Calculated properties

Formula & System & Theory & Remark & Reaction energy of the conversion [eV] \\
\hline
clean MgO(100) & reaction Mg* + TiCl4(g) → [1 Ti in Mg's place, with 2 Cl adsorbed]* + MgCl2(g) at a top Mg atom (originally bonded to 5 O), 1.41 nm² slab cell & HSE06-D3(BJ)//r²SCAN+rVV10 & not checked against measurements & -0.88 \\
clean amorphous Al2O3 surface & reaction Al* + WF6(g) → [1 W in Al's place, with 3 F adsorbed]* + AlF3(g) at a top Al atom (originally bonded to 3 O), 1.11 nm² slab cell & rev-vdW-DF2//r²SCAN+rVV10 & not checked against measurements; one patch of a glass that a learned potential made & -2.89 \\
bare (10-10) face of hexagonal wurtzite ZnO & reaction Zn* + TiF4(g) → [1 Ti in Zn's place, with 2 F adsorbed]* + ZnF2(g) at a top Zn atom (originally bonded to 3 O), 1.34 nm² slab cell & RPBE//r²SCAN+rVV10 & not checked against measurements & 0.26 \\
adsorbate-free β-Ga2O3(010) & reaction Ga* + SiBr4(g) → [1 Si in Ga's place, with 1 Br adsorbed]* + GaBr3(g) at a top Ga atom (originally bonded to 3 O), 1.37 nm² slab cell & RPBE//r²SCAN+rVV10 & not checked against measurements; the surface is metastable, as it has a lower form & -4.09 \\
pristine anatase TiO2(101) & reaction Ti* + 2 BF3(g) → [2 B in Ti's place, with 2 F adsorbed]* + TiF4(g) at a top Ti atom (originally bonded to 5 O), 1.55 nm² slab cell & r²SCAN+rVV10 & not checked against measurements & -0.44 \\
bare rutile SnO2(110) & reaction Sn* + 2 Ga(CH3)3(g) → [2 Ga in Sn's place, with 2 CH3 adsorbed]* + Sn(CH3)4(g) at a top Sn atom (originally bonded to 5 O), 1.29 nm² cell & rev-vdW-DF2//r²SCAN+rVV10 & not checked against measurements; a state may be metastable; sensitive to the slab's thickness & -3.63 \\